First-principles data

crystal; symmetry; system; functional; shear modulus (Hill average) [GPa]; Young's modulus (Hill average) [GPa]; Poisson's ratio (Hill average); longitudinal speed of sound in a polycrystal [km/s]; transverse speed of sound in a polycrystal [km/s]; elastic Debye temperature [K]
monoclinic PSbSiZn; Cc; with the lattice vectors of ZnSiPAs; MACE-MPA-0 (machine-learned potential); 24.42; 68.70; 0.407; 5.626; 2.230; 273.5
triclinic As2BiSn4; P1; -; PET-OMat-S (machine-learned potential); 8.13; 22.34; 0.374; 2.545; 1.142; 121.1